Calculated properties

Mo monomer on Al(111) with a quarter of the first-layer atoms replaced by Mn by PBEsol (remark: the same calculation in r2SCAN+rVV10 missed its lab check on metal adatoms; the adatom is metastable, as it's lower once it enters or rearranges the surface; the adatom is partly embedded, or the surface buckles under it; the added element's arrangement is assumed) -> adatom adsorption energy E_ads (gas-phase atom as zero, negative if bound) -5.899 eV
a single Nb adatom on Rh(100) by PBEsol (remark: the same calculation in r2SCAN+rVV10 missed its lab check on metal adatoms; the adatom is metastable, as it's lower once it enters or rearranges the surface) -> adatom adsorption energy E_ads (gas-phase atom as zero, negative if bound) -8.316 eV